First-principles data

[anisotropic Eliashberg theory in r2SCAN] HoYRu2B4 (space group Pmc21): anisotropic Eliashberg Tc (r2SCAN) = 21.3 K
[anisotropic Eliashberg theory in r2SCAN] OsTh₄CSb₂ (space group P3̄m1): anisotropic Eliashberg Tc (r2SCAN) = 2.9 K
[anisotropic Eliashberg theory in r2SCAN] Cd₂Pt₅Ti (space group P4/mmm): anisotropic Eliashberg Tc (r2SCAN) = 0.0 K
[anisotropic Eliashberg theory in r2SCAN] Mg2CuAl3 (space group P63/mmc): anisotropic Eliashberg Tc (r2SCAN) = 0.2 K
[anisotropic Eliashberg theory in r2SCAN] Ti2VWC4 (space group P2/m): anisotropic Eliashberg Tc (r2SCAN) = 8.5 K
[anisotropic Eliashberg theory in r2SCAN] Sc2VMoC4 (space group P63/mmc): anisotropic Eliashberg Tc (r2SCAN) = 10.9 K
[anisotropic Eliashberg theory in r2SCAN] magnesium diboride (space group Cmmm): anisotropic Eliashberg Tc (r2SCAN) = 3.8 K; vs experiment: MgB2 (AlB2 type): superconducting temperature 39 K
[anisotropic Eliashberg theory in r2SCAN] MgTiB4 (space group P6/mmm): anisotropic Eliashberg Tc (r2SCAN) = 40.6 K